At the r2SCAN+U level, SrAlCr2O8 (space group Cm, No. 8) shows a states at the Fermi level per eV per atom of its element (Sr 4d) of 0.043, a states at the Fermi level per eV per atom of its element (Al 3p) of 0.043, a states at the Fermi level per eV per atom of its element (Cr 3d) of 1.26 and a states at the Fermi level per eV per atom of its element (O 2p) of 0.26. According to r²SCAN, Ca3Ni3In (space group Cmcm, No. 63) has a volume of 21.1 Å³/atom. According to r²SCAN, V5Mo4Al (space group P4/mmm, No. 123) has an electrons per atom (filled shells, V 3d) of 3.9, a band centre from the Fermi level (filled shells, V 3d) of -1.71 eV, an electrons per atom (filled shells, Mo 4d) of 5.4, a band centre from the Fermi level (filled shells, Mo 4d) of -2.22 eV, an electrons per atom (filled shells, Al 3p) of 2.5 and a band centre from the Fermi level (filled shells, Al 3p) of -3.09 eV. At the r²SCAN level, lanthanum dialuminide (space group P6/mmm, No. 191) shows a reflectance (450 nm) of 52 %, a reflectance (550 nm) of 47 %, a reflectance (633 nm) of 46 % and a reflectance (650 nm) of 46 %.